PdSi (Pnma), added Cl atom, having taken the site of one Si, which it pushed off by DFT (PBEsol) (remark: not checked against measurements; a lower pair with a displaced host atom isn't counted) -> formation energy relative to that of Cl's most stable site (extreme Pd-rich limit, where a native defect costs no energy) 2.66 eV, formation energy relative to that of Cl's most stable site (extreme Si-rich limit, where a native defect costs no energy) 1.76 eV, formation energy relative to that of Cl's most stable site (chemical potentials midway between their two extremes) 1.86 eV
cubic platinum dialuminide (Fm-3m), chlorine at the platinum position by DFT (PBEsol) (remark: not checked against measurements) -> formation energy relative to that of Cl's most stable site (extreme Pt-rich limit, where a native defect costs no energy) 0.05 eV